At the RPBE//rev-vdW-DF2 level, MoO₂Br₂* on NH-precovered Mo(110), 10.7 NH nm⁻² (lateral cell area: 1.12 nm²) (remark: the same calculation in rev-vdW-DF2 missed its lab check on clean surfaces; the layer rearranges into a higher form than its reference, and a lower one may exist) shows an E_ads (negative if bound) of -1.09 eV.
At the rev-vdW-DF2 level, an adlayer of NH on Si-terminated IrSi(011) (axes b < a < c) (1.57 nm² cell) (remark: the surface itself rearranges) shows a work function of the adsorbate-covered surface at 10.2 per nm² of 4.07 eV and a mean Bader partial charge summed over each adsorbate, at 10.2 adsorbates per square nanometer of -1.17 e.
According to r2SCAN+rVV10, the reaction C2H2(g) → C2H2* (addition to dangling bonds; one C atom bonds to each site) at neighbouring atoms of two dimers in one row (bare Ge and bare Ge) on clean Si(001)-(2×1) (lateral cell area of 2.36 nm²) (remark: a state with two lone dangling bonds may have a lower, spin-polarized form) has a ΔZPE of reaction (separated reactants → product) of 0.13 eV.
At the RPBE on r2SCAN geometries level, Na on Cu's site in amorphous Cu50Ta50 (mean over sites) (remark: not checked against measurements; a learned potential made the glass; only 1 site gave a value; sites were chosen for an easy hop of the host's atom) shows an activation barrier for a jump into an adjacent vacant Cu site of 0.37 eV.